1. KSb2 (space group C2/m), (010) surface, 8.4 Å film: DFT (PBE) electron affinity χ 3.5 eV
2. orthorhombic ordered TiNCl0.5Br0.5 (space group Pmm2, #25), isolated sheet, N = 3 layers: PBE+D3(BJ) (remark: doubtful) electron affinity χ 5.5 eV
3. tungsten disulphide, isolated sheet: SCAN electron affinity χ 4.0 eV
4. wurtzite Si0.5Ge0.5, (11-20) surface, H-passivated thin film, t = 5.9 Å: rev-vdW-DF2 electron affinity χ 3.0 eV
5. 3R-MoS2 (space group R3m), sheet, 1 layer: PBE+D2 electron affinity χ 4.1 eV [measured: MoS2 (P63/mmc): electron affinity 4 eV]
6. PbCl2, Te substituting for Cl in a sheet, 4.17% Te: HSE06 hybrid DFT (remark: doubtful) electron affinity χ 6.2 eV
7. cinnabar-type mercuric selenide, (10-10) surface, 13.5 Å thick: DFT-LDA electron affinity χ 5.0 eV
8. Al5GaN6 (space group P31m), (10-10) surface, 14.1 Å film: HSE06@PBE electron affinity χ 2.5 eV
9. monoclinic ordered Ga0.75Al0.25P0.5As0.5 (space group Cm, #8), (010) surface, 5.9 Å thick: r2SCAN meta-GGA electron affinity χ 5.0 eV
10. tetragonal AgO4I (space group I-42m, #121), (100) surface, 5.2 Å thick: r2SCAN meta-GGA electron affinity χ 5.8 eV
11. GaAlNP (space group P3m1), (11-20) surface, 5.2 Å film: r2SCAN meta-GGA electron affinity χ 4.1 eV
12. Li3Sb (space group P63/mmc), (11-20) surface, 4.6 Å film: DFT-LDA electron affinity χ 2.8 eV [measured: Li3Sb (hexagonal, P63/mmc): electron affinity 2.9 eV (n-type)]
13. rhombohedral sodium bismuth sulfide (space group R-3m, #166), (11-20) surface, 4.0 Å thick: r2SCAN meta-GGA electron affinity χ 2.4 eV
14. MgCdZnO3 (space group P3m1), (11-20) surface, 6.7 Å film: vdW-DF-C09 electron affinity χ 4.1 eV
15. orthorhombic Sr2HfO4 (space group Pbam, #55), (010) surface, 10.3 Å thick: DFT (PBE) electron affinity χ 1.5 eV
16. rhombohedral gallium(II) telluride (space group R3m, #160), isolated sheet, N = 2 layers: PBE+D3(BJ) (remark: doubtful) electron affinity χ 4.0 eV
17. θ-aluminium oxide (space group C2/m, #12), (100) surface, 5.8 Å thick: DFT-LDA electron affinity χ 3.3 eV [measured: Al2O3 (amorphous): electron affinity 3 eV]
18. monoclinic SnSSe (space group Cm, #8), isolated sheet, N = 2 layers: PBE+D3(BJ) (remark: doubtful) electron affinity χ 5.3 eV
19. Cr2O5 (space group Pmmn), sheet, 2 layers: rev-vdW-DF2 (remark: doubtful) electron affinity χ 6.2 eV
20. thortveitite-type YDS, (110) surface, 16.1 Å thick: DFT (PBEsol) electron affinity χ 2.1 eV
21. trigonal Cd2HgS2Te (space group P3m1, #156), (11-20) surface, 4.3 Å thick: r2SCAN meta-GGA electron affinity χ 3.6 eV
22. rhombohedral ordered NaCl0.5Br0.5 (space group R-3m, #166), (11-20) surface, 8.0 Å thick: PBE+D4 electron affinity χ 2.1 eV
23. PbCO3, (010) film, about 8 Å thick, with Se for the outermost O: DFT (PBEsol) electron affinity χ 3.4 eV
24. beta-silicon carbide, (110) surface, H-passivated thin film, t = 6.2 Å: PBE0@PBE electron affinity χ 2.1 eV
25. Cd2AsPSe6, neutral antisite Se on the Cd sublattice (Se_Cd) (site 2 of 2) in a sheet, supercell of 30 atoms: DFT (PBEsol) (remark: doubtful) electron affinity χ 4.9 eV
26. chalcostibite-type copper antimony diselenide, (010) surface, 10.1 Å thick: r2SCAN meta-GGA electron affinity χ 4.5 eV [measured: CuSbSe2 (Pnma): electron affinity 3.84 eV (hydrazine solution-processed film, from valence band edge plus gap)]
27. trigonal In2AlPSb2 (space group P3m1, #156), (11-20) surface, 4.4 Å thick: DFT (PBEsol) electron affinity χ 3.7 eV
28. orthorhombic Mg3SSeTe (space group Imm2, #44), (100) surface, 4.3 Å thick: PBE+D3(BJ) (remark: doubtful: the cells may differ in a second way, such as a distortion that only some of them made, so their differences needn't come from the stated change) electron affinity χ 2.7 eV
29. B3 beryllium telluride, (110) surface, 6.0 Å thick: LAK electron affinity χ 3.9 eV
30. Sb2SSeTe (space group R3m), sheet, 3 layers: r2SCAN+rVV10 (remark: doubtful) electron affinity χ 4.5 eV
31. rhombohedral ordered Hg0.5Zn0.5Te (space group R3m, #160), (11-20) surface, 8.9 Å thick: HSEsol electron affinity χ 3.8 eV
32. Sn2SeTe (space group P21/m), sheet, 2 layers: r2SCAN+rVV10 electron affinity χ 3.5 eV